Computed values

The reaction B2H6 → H* + B2H5* (dissociative adsorption) on bare TiN(100) (1.16 nm² cell) was studied in transition-state theory on rev-vdW-DF2//r2SCAN+rVV10 (remark: r2SCAN+rVV10 missed its lab check on barriers; a lower path may exist), where its log10 of the rate of crossing the barrier in s⁻¹ (from the gas at 1 Torr, per free site, 100 °C) equals -13.2, its log10 of the rate of crossing the barrier in s⁻¹ (from the gas at 1 Torr, per free site, 200 °C) equals -10.0, its log10 of the rate of crossing the barrier in s⁻¹ (from the gas at 1 Torr, per free site, 300 °C) equals -7.8, its log10 of the rate of crossing the barrier in s⁻¹ (from the gas at 1 Torr, per free site, 400 °C) equals -6.3, its log10 of the rate constant of crossing the barrier in s⁻¹ (from the adsorbed state, 100 °C) equals -7.7 and its log10 of the rate constant of crossing the barrier in s⁻¹ (from the adsorbed state, 200 °C) equals -3.3. Within transition-state theory on rev-vdW-DF2//r2SCAN+rVV10, the reaction C3H8(g) → CH(CH3)2* + H* (dissociative adsorption; CH(CH3)2 goes to the Ga atom and H to the N atom) at two bonded surface atoms (bare Ga and bare N) on clean GaN(11-20) surface (1.14 nm² cell) (remark: r2SCAN+rVV10 missed its lab check on barriers; a lower path may exist) is found to have a log10 of the rate of crossing the barrier in s⁻¹ (from the gas at 1 Torr, per free site, 700 °C) of -4.0, a log10 of the rate of crossing the barrier in s⁻¹ (from the gas at 1 Torr, per free site, 900 °C) of -2.8, a log10 of the rate of crossing the barrier in s⁻¹ (from the gas at 1 Torr, per free site, 1100 °C) of -2.0, a log10 of the rate constant of crossing the barrier in s⁻¹ (from the adsorbed state, 700 °C) of 4.5, a log10 of the rate constant of crossing the barrier in s⁻¹ (from the adsorbed state, 900 °C) of 5.9 and a log10 of the rate constant of crossing the barrier in s⁻¹ (from the adsorbed state, 1100 °C) of 6.9. The reaction Cr(CO)6 → Cr(CO)5* + CO (neutral ligand's displacement) on α-cristobalite SiO2(101) with 4.9 Q3 silanols (single Si-OH) per nm² (1.63 nm² cell) was studied in transition-state theory on HSE06-D3(BJ)//r2SCAN+rVV10 (remark: not checked against measurements), where its log10 of the rate of crossing the barrier in s⁻¹ (from the gas at 1 Torr, per free site, 100 °C) equals -12.5, its log10 of the rate of crossing the barrier in s⁻¹ (from the gas at 1 Torr, per free site, 200 °C) equals -9.4, its log10 of the rate of crossing the barrier in s⁻¹ (from the gas at 1 Torr, per free site, 300 °C) equals -7.3, its log10 of the rate of crossing the barrier in s⁻¹ (from the gas at 1 Torr, per free site, 400 °C) equals -5.8, its log10 of the rate constant of crossing the barrier in s⁻¹ (from the adsorbed state, 100 °C) equals -7.9 and its log10 of the rate constant of crossing the barrier in s⁻¹ (from the adsorbed state, 200 °C) equals -3.3. Within transition-state theory on rev-vdW-DF2//r2SCAN+rVV10, the reaction GeH3Cl(g) → GeH3* + Cl* (dissociative adsorption; GeH3 goes to the Si rest atom and Cl to the Si adatom) at an adatom and the nearest rest atom (bare Si and bare Si) on clean Si(111)-2×2 with adatoms (1.54 nm² cell) (remark: r2SCAN+rVV10 missed its lab check on barriers) is found to have a log10 of the rate of crossing the barrier in s⁻¹ (from the gas at 1 Torr, per free site, 400 °C) of 1.5, a log10 of the rate of crossing the barrier in s⁻¹ (from the gas at 1 Torr, per free site, 600 °C) of 1.7, a log10 of the rate of crossing the barrier in s⁻¹ (from the gas at 1 Torr, per free site, 800 °C) of 2.0, a log10 of the rate of crossing the barrier in s⁻¹ (from the gas at 1 Torr, per free site, 1000 °C) of 2.1, a log10 of the rate constant of crossing the barrier in s⁻¹ (from the adsorbed state, 400 °C) of 9.5 and a log10 of the rate constant of crossing the barrier in s⁻¹ (from the adsorbed state, 600 °C) of 10.2. The etch step CHF3(g) → CF2 (on 1 C and 1 Si) + F (on 1 Si) + H (on 1 C) (CHF3 breaking its C-F bond) on clean 4H-SiC(11-20) (1.07 nm² cell) was studied in transition-state theory on RPBE//r2SCAN+rVV10 (remark: not checked against measurements; other bonds change too), where its log10 of the rate of crossing the barrier in s⁻¹ (from the gas at 1 Torr, per free site, 25 °C) equals -3.8, its log10 of the rate of crossing the barrier in s⁻¹ (from the gas at 1 Torr, per free site, 250 °C) equals -1.4 and its log10 of the rate of crossing the barrier in s⁻¹ (from the gas at 1 Torr, per free site, 600 °C) equals 0.2. Within transition-state theory on rev-vdW-DF2//r2SCAN+rVV10, the reaction N2H4 → NHNH2* + H* (dissociative adsorption) on clean GaAs(110) (1.35 nm² cell) (remark: r2SCAN+rVV10 missed its lab check on barriers) is found to have a log10 of the rate of crossing the barrier in s⁻¹ (from the gas at 1 Torr, per free site, 300 °C) of -3.2, a log10 of the rate of crossing the barrier in s⁻¹ (from the gas at 1 Torr, per free site, 400 °C) of -2.6, a log10 of the rate constant of crossing the barrier in s⁻¹ (from the adsorbed state, 100 °C) of -9.5, a log10 of the rate constant of crossing the barrier in s⁻¹ (from the adsorbed state, 200 °C) of -5.0, a log10 of the rate constant of crossing the barrier in s⁻¹ (from the adsorbed state, 300 °C) of -2.0 and a log10 of the rate constant of crossing the barrier in s⁻¹ (from the adsorbed state, 400 °C) of 0.0. The ligand transfer F* + Zn(C2H5)2 → C2H5* + ZnF(C2H5), which hands C2H5 to a top Al atom (originally bonded to 2 O and 2 F) on amorphous Al2O3 with 7.2 F per nm² (1.11 nm² cell) was studied in transition-state theory on r2SCAN+rVV10 (remark: this method missed its lab check on barriers; one patch of a glass that a learned potential made; the products lie above the transition state; the surface is metastable, as it has a lower form), where its log10 of the rate of crossing the barrier in s⁻¹ (from the gas at 1 Torr, per free site, 150 °C) equals 2.9, its log10 of the rate of crossing the barrier in s⁻¹ (from the gas at 1 Torr, per free site, 250 °C) equals 2.3, its log10 of the rate of crossing the barrier in s⁻¹ (from the gas at 1 Torr, per free site, 350 °C) equals 1.9, its log10 of the rate constant of crossing the barrier in s⁻¹ (from the adsorbed state, 150 °C) equals 6.5, its log10 of the rate constant of crossing the barrier in s⁻¹ (from the adsorbed state, 250 °C) equals 7.6 and its log10 of the rate constant of crossing the barrier in s⁻¹ (from the adsorbed state, 350 °C) equals 8.4. Within transition-state theory on r2SCAN+rVV10, the reaction AsH3(g) → AsH2* + H* (dissociative adsorption; AsH2 goes to the In atom and H to the As atom) at two bonded surface atoms (bare In and bare As) on clean GaAs(110) (1.35 nm² cell) (remark: this method missed its lab check on barriers) is found to have a log10 of the rate of crossing the barrier in s⁻¹ (from the gas at 1 Torr, per free site, 400 °C) of -2.3, a log10 of the rate of crossing the barrier in s⁻¹ (from the gas at 1 Torr, per free site, 550 °C) of -1.3, a log10 of the rate of crossing the barrier in s⁻¹ (from the gas at 1 Torr, per free site, 700 °C) of -0.6, a log10 of the rate constant of crossing the barrier in s⁻¹ (from the adsorbed state, 400 °C) of 3.5, a log10 of the rate constant of crossing the barrier in s⁻¹ (from the adsorbed state, 550 °C) of 5.1 and a log10 of the rate constant of crossing the barrier in s⁻¹ (from the adsorbed state, 700 °C) of 6.3. The reaction SiH3Cl(g) → SiH2Cl* + H* (dissociative adsorption; SiH2Cl goes to the Sn atom and H to the Ge atom) at neighbouring atoms of two dimers in one row (bare Ge and bare Sn) on clean Ge(001)-2×1 (2.56 nm² cell) was studied in transition-state theory on rev-vdW-DF2//r2SCAN+rVV10 (remark: r2SCAN+rVV10 missed its lab check on barriers), where its log10 of the rate of crossing the barrier in s⁻¹ (from the gas at 1 Torr, per free site, 300 °C) equals -1.7, its log10 of the rate of crossing the barrier in s⁻¹ (from the gas at 1 Torr, per free site, 400 °C) equals -1.2, its log10 of the rate of crossing the barrier in s⁻¹ (from the gas at 1 Torr, per free site, 500 °C) equals -0.8, its log10 of the rate constant of crossing the barrier in s⁻¹ (from the adsorbed state, 300 °C) equals 6.1, its log10 of the rate constant of crossing the barrier in s⁻¹ (from the adsorbed state, 400 °C) equals 6.9 and its log10 of the rate constant of crossing the barrier in s⁻¹ (from the adsorbed state, 500 °C) equals 7.5. The etch step (*N)3SiF + HF(g) → (*N)2SiF2 + *NH (HF breaking the Si-N back bond) on β-Si3N4(10-10) surface with 4.5 NH2 groups and 4.5 NH groups per nm² (1.32 nm² cell) was studied in transition-state theory on RPBE//r2SCAN+rVV10 (remark: r2SCAN+rVV10 missed its lab check on barriers; a higher saddle may lie on the way), where its log10 of the rate of crossing the barrier in s⁻¹ (from the gas at 1 Torr, per free site, 250 °C) equals -9.7, its log10 of the rate of crossing the barrier in s⁻¹ (from the gas at 1 Torr, per free site, 600 °C) equals -4.8, its log10 of the rate constant of crossing the barrier in s⁻¹ (from the adsorbed state, 25 °C) equals -18.6, its log10 of the rate constant of crossing the barrier in s⁻¹ (from the adsorbed state, 250 °C) equals -5.3 and its log10 of the rate constant of crossing the barrier in s⁻¹ (from the adsorbed state, 600 °C) equals 1.9. Within transition-state theory on ωB97M-V//r2SCAN+rVV10, the ligand transfer F* + Zn(CH3)2 → CH3* + ZnF(CH3), which hands CH3 to a top In atom (originally bonded to 3 O and 3 F) on fluorinated bixbyite In2O3(111), with 3.4 F per nm² (1.78 nm² cell) (remark: r2SCAN+rVV10 missed its lab check on barriers; a higher saddle may lie on the way; the barrier may be largely the molecule's release from another site; the products lie above the transition state) is found to have a log10 of the rate of crossing the barrier in s⁻¹ (from the gas at 1 Torr, per free site, 150 °C) of -2.6, a log10 of the rate of crossing the barrier in s⁻¹ (from the gas at 1 Torr, per free site, 250 °C) of -1.9 and a log10 of the rate of crossing the barrier in s⁻¹ (from the gas at 1 Torr, per free site, 350 °C) of -1.4. The reaction SiCl4(g) → SiCl3* + Cl* (dissociative adsorption; SiCl3 goes to the Ge rest atom and Cl to the Ge adatom) at an adatom and the nearest rest atom (bare Ge and bare Ge) on clean Ge(111)-2×2 with adatoms (1.66 nm² cell) was studied in transition-state theory on rev-vdW-DF2//r2SCAN+rVV10 (remark: r2SCAN+rVV10 missed its lab check on barriers), where its log10 of the rate of crossing the barrier in s⁻¹ (from the gas at 1 Torr, per free site, 300 °C) equals -0.7, its log10 of the rate of crossing the barrier in s⁻¹ (from the gas at 1 Torr, per free site, 400 °C) equals -0.4, its log10 of the rate of crossing the barrier in s⁻¹ (from the gas at 1 Torr, per free site, 500 °C) equals -0.1, its log10 of the rate constant of crossing the barrier in s⁻¹ (from the adsorbed state, 300 °C) equals 6.7, its log10 of the rate constant of crossing the barrier in s⁻¹ (from the adsorbed state, 400 °C) equals 7.5 and its log10 of the rate constant of crossing the barrier in s⁻¹ (from the adsorbed state, 500 °C) equals 8.0.